Simulation summary

According to DFT (r2SCAN), Ag2GeSeS2 [Cmc21] (remark: signs depend on the cell's orientation) has a Pockels coefficient r33 of -5.51 pm/V, a Pockels coefficient r51 of 5.24 pm/V, a Pockels coefficient r13 of 4.39 pm/V, a Pockels coefficient r23 of 3.40 pm/V and a Pockels coefficient r42 of 2.99 pm/V.
According to DFT (r2SCAN), IrSi3P2 [P1] (remark: signs depend on the cell's orientation) has a Pockels coefficient r33 of 1.66 pm/V, a Pockels coefficient r53 of 0.75 pm/V, a Pockels coefficient r12 of 0.71 pm/V, a Pockels coefficient r31 of 0.63 pm/V, a Pockels coefficient r61 of 0.54 pm/V and a Pockels coefficient r11 of -0.51 pm/V.